Calculations on a neutral Zr-site vacancy (V(Zr)) in ferroelectric orthorhombic ZrO2 (24 atoms/cell) with PBEsol yield an average outward displacement of the defect's nearest neighbors of 0.265 Å and a maximum host-atom displacement of 0.924 Å. Calculations on wurtzite CdS (space group P63mc) with HSE06@PBE yield a calculated band gap of 2.11 eV. In the lab, it shows a band gap of 2.42 eV (wurtzite, at Γ).